Simulation summary

[PBEsol] cesium zinc chloride CsZnCl3 (R-3m): crystal density = 3.930 g/cm^3, mean nearest-neighbour distance = 2.674 Å, unit-cell parameter a = 7.109 Å, lattice parameter c = 26.47 Å, ⟨d_NN⟩ (Zn site, 6-fold coordination) = 2.457 Å